Simulation summary

compound  case  method  remark  Δc/c upon cell relaxation [%]  strain normal to the c axis if the cell were allowed to relax [%]  solute lattice expansion coefficient (linear strain per solute number density) [Å³]  calculated change in Eg due only to the lattice strain from the dopants [eV]
Zn2SnO4 (P4122) with H on 3.12% of the O sites (1.5×10²¹ cm⁻³)  periodic array of neutral dopants, site beside 3 Zn and 1 Sn, at the undoped r2SCAN lattice, site symmetry 1  r²SCAN  not checked against measurements  0.562  0.102  1.65  -0.041